Computed values

Calculations on TiCoSb (No. 129) with DFT (LDA) yield a mean atomic volume of 15.6 Å³ per atom.
With PET-OMat-S+D3(BJ) (machine-learned potential), we obtain for Ga2TeSH2 (P1) a mean atomic volume of 21.1 Å³ per atom.
Calculations on Cr2Co (Fd-3m) (-1% biaxial strain in the (111) plane) with DFT-HSE06 yield a strain energy Es of 3.756 meV per atom and a mean in-plane stress σ∥ (positive = tensile) of -5.393 GPa.
Calculations on VPd (P4/nmm) with DFT-r2SCAN yield a density of 9.242 g/cm^3, a mean nearest-neighbour distance of 2.568 Å, a lattice parameter a of 3.054 Å, a unit-cell parameter c of 6.063 Å and an average V-site bond length (14 nearest neighbors) of 2.787 Å.
With HISS, we obtain for NbV5In2 (No. 139) a computed VBM–CBM gap of 0.00 eV.
With DFT-HSE06, we obtain for SnPbGe10 (No. 8) a mean atomic volume of 25.3 Å³ per atom.
Calculations on ordered Sc0.5Al0.5N (No. 26) with DFT-PBEsol yield a computed smallest direct gap of 2.236 eV.
Calculations on LuLiSTe (No. 166) with DFT-PBEsol yield a softest optical mode frequency at q = 0 (negative if unstable) of 54.14 cm⁻¹, an average ε∞ of 7.210, an isotropically averaged refractive index n(λ → ∞) of 2.685 and a birefringence (ne − no) of -0.039.
Calculations on YAu2Si2 (No. 139) (applied [110]–[001] shear of +4.5%) with DFT-r2SCAN yield a mean nearest-neighbour distance of 2.557 Å, a distance from yttrium to the closest atom in its first coordination shell of 3.158 Å and a maximum first-shell bond length around yttrium of 3.378 Å.
Calculations on Au3Sn6Bi2Sb (No. 12) with r2SCAN+SOC (remark: doubtful: it includes the strain energy of another functional's geometry) yield an enthalpy of formation of -0.01 eV per atom.
Calculations on Fr2MnI2Cl4 (I4/mmm) (+0.5% biaxial strain in the (001) plane) with DFT-HSE06 yield a total magnetic moment per atom of 0.33 μB per atom.
With SG4, we obtain for Sc2GeSi2 (P4/mbm) a mean atomic volume of 17.4 Å³ per atom.
Calculations on YTa2Rh3 (No. 123) with BEEF-vdW yield a density of states within about 0.2 eV of the Fermi energy of 1.070 states/eV per atom.
With DFT-PBEsol, we obtain for B2Ga2Al3As7 (No. 160) an enthalpy of formation of -0.11 eV per atom.
With DFT (LDA), we obtain for Ag2SiTe3 (No. 44) (remark: doubtful: it includes the strain energy of another functional's geometry) an enthalpy of formation of 0.03 eV per atom.
With DFT-HSE06, we obtain for Hf3ScN (Cmcm) a mean atomic volume of 18.6 Å³ per atom.